Calculated properties

defect chalcopyrite mercury indium selenide / r²SCAN, averaged at 300 K / mean hole mass 0.74 mₑ
alpha-PtO2 (P-3m1) / r²SCAN+D4, averaged at 300 K / mean hole mass 2.66 mₑ
Sr2CaPbO4 (Fmm2) / r²SCAN, averaged at 300 K / mean hole mass 0.46 mₑ
rubidium tin tribromide (RbSnBr$_3$) (R3c) / r²SCAN+rVV10, averaged at 300 K / mean hole mass 0.58 mₑ
Ac2O2Te (P-3m1) / r²SCAN+rVV10, averaged at 300 K / mean hole mass 0.85 mₑ
lithium thallium selenide LiTlSe (Pnma) / r²SCAN, averaged at 300 K / mean hole mass 0.62 mₑ
rubidium silver telluride RbAgTe (P6$_3$/mmc) / r²SCAN+rVV10, averaged at 300 K / mean hole mass 0.37 mₑ
gallium actinium oxide GaAcO$_3$ (R$\bar{3}$c) / r²SCAN, averaged at 300 K / mean hole mass 1.33 mₑ
InTaO3 (R-3) / r²SCAN+rVV10, averaged at 300 K / mean hole mass 0.42 mₑ
BC$_6$N (P222$_1$) / r²SCAN+D4, averaged at 300 K / mean hole mass 0.50 mₑ
strontium bismuth vanadium oxide Sr$_2$BiVO$_6$ (Cmc2$_1$) / r²SCAN, averaged at 300 K / mean hole mass 4.68 mₑ
Cd$_2$ZnSi$_2$O$_7$ (P$\bar{4}$2$_1$m) / r²SCAN, averaged at 300 K / mean hole mass 7.25 mₑ
B-divanadium pentoxide (C2/c) / r²SCAN, averaged at 300 K / mean hole mass 2.33 mₑ
CdZnSi$_2$As$_4$ (I$\bar{4}$) / r²SCAN+rVV10, averaged at 300 K / mean hole mass 0.42 mₑ
lutetium oxide iodide (LuOI) (P4/nmm) / r²SCAN, averaged at 300 K / mean hole mass 0.67 mₑ
Na$_3$SbSe$_3$ (P2$_1$3) / r²SCAN, averaged at 300 K / mean hole mass 5.60 mₑ